| crystal | space group | case | theory | remark | defect formation energy [eV] |
|---|---|---|---|---|---|
| Pd₃Au₄Bi | I4/mmm | neutral Bi-site vacancy, relative to the pure elements, supercell of 32 atoms | MACE-MPA-0 (machine-learned potential) | - | 1.12 |
| YSc₂Cu | Cmcm | neutral Cu on the Sc site, relative to the pure elements, supercell of 32 atoms | vdW-DF2 | doubtful: it includes the strain energy of another functional's geometry | 0.09 |
| MgSc₁₄Hf | P4/mmm | neutral Sc-site vacancy (site 5 of 5), relative to the pure elements, supercell of 32 atoms | GGA-PBEsol | - | 1.80 |
| ordered In₀.₅Ga₁.₅Se₂Te | Cm | neutral Te-site vacancy (next to 1 Ga and 2 In), relative to the pure elements, supercell of 30 atoms | PET-MAD-S 1.6 (machine-learned potential) | - | 1.72 |
| ordered InP₀.₂₅As₀.₇₅ | Pmn2₁ | neutral As on the P site, relative to the pure elements, supercell of 32 atoms | r²SCAN | - | -0.04 |
| Cu₅Si | P6̄2m | neutral Cu-site vacancy (next to 10 Cu and 2 Si), 36-atom host supercell, Si-rich regime | GGA-PBEsol | - | 0.91 |
| ordered In₀.₈Al₀.₂As | Cm | neutral interstitial Li atom, relative to the pure elements, supercell of 30 atoms | GGA-PBEsol | doubtful: the cell, or its vacuum, may be too small for this result | -0.21 |
| BaNi₄Au₈ | I4/mmm | neutral interstitial B atom, relative to the pure elements, supercell of 26 atoms | GGA-PBEsol | doubtful: it relaxed to a cell whose proportions differ from the given one's by over 8% | 0.91 |
| Ra₂CaPtO₆ | Fm3̄m | neutral Ca-site vacancy, relative to the pure elements, supercell of 40 atoms | r2SCAN-L | doubtful: it includes the strain energy of another functional's geometry | 7.99 |
| Y₃GaSi₃ | Imm2 | neutral Si-site vacancy (7-fold site), relative to the pure elements, supercell of 35 atoms | r²SCAN | - | 2.41 |
| Sc₇NiI₁₂ | R3̄ | neutral interstitial I, relative to the pure elements, supercell of 40 atoms | PET-OMat-S (machine-learned potential) | - | 0.63 |
| ordered Sn₀.₂₅Ge₀.₇₅Se₂ | C2 | neutral Ge-site vacancy (site 1 of 2), relative to the pure elements, supercell of 36 atoms | PET-OMat-S (machine-learned potential) | - | 2.39 |